Calculated properties

TlGeRuO6 [P312], 99Ru Mössbauer spectrum
functional: r²SCAN
δIS (Ru, rel. to Ru metal): 0.08 mm/s
Ru quadrupole coupling constant: 0.18 mm/s
Vzz(Ru): 2.39 ×10²¹ V/m²
EFG asymmetry parameter η at the Ru site: 0.19